DFT results

| formula | space group | method | formation energy per atom [eV/atom] |
|---|---|---|---|
| intermetallic CoPtAl2 | P4/mmm, tetragonal | PET-OMat-S (machine-learned potential) | -0.77 |